DFT results

Within PBEsol (partly with r²SCAN force constants) + T-matrix and Boltzmann transport, a S dopant on a C site (S_C) in 4H-silicon carbide (P6_3mc) (4H polytype, C(h) site, q = +2, no phonon-carrier scattering, defect concentration 1×10²⁰ cm⁻³) (remark: the same calculation in r2SCAN missed its lab check on dopants that give free carriers) is found to have a mean inverse phonon lifetime at 2 THz from the defect mass difference alone of 0.043 ns⁻¹, a mean inverse phonon lifetime at 3 THz from the defect mass difference alone of 0.24 ns⁻¹, a mean inverse phonon lifetime at 4 THz from the defect mass difference alone of 0.85 ns⁻¹, a mean inverse phonon lifetime at 6 THz from the defect mass difference alone of 7.0 ns⁻¹, a mean inverse phonon lifetime at 8 THz from the defect mass difference alone of 35 ns⁻¹ and a mean inverse phonon lifetime at 12 THz from the defect mass difference alone of 17 ns⁻¹.